| compound | symmetry | case | theory | ballistic conductance per area (across the (0001) plane) [×10¹⁵ S/m²] | ballistic conductance per area (across the (10-10) plane) [×10¹⁵ S/m²] | ballistic conductance per area (across the (11-20) plane) [×10¹⁵ S/m²] | ballistic conductance per area (across the (10-11) plane) [×10¹⁵ S/m²] |
|---|---|---|---|---|---|---|---|
| hexagonal MoNiP2 | P63/mmc | r2SCAN-relaxed structure | LAK | 0.329 | 0.323 | 0.316 | 0.328 |